DFT results

Within HSE06 under pressure (with r2SCAN's cells and pressures), orthorhombic AgBiK2 (Cmcm, orthorhombic) is found to have a HSE06 hydrostatic gap deformation potential ∂E_g/∂ln V of -3.48 eV and a HSE06 volume deformation potential of the minimum direct band gap of -3.22 eV.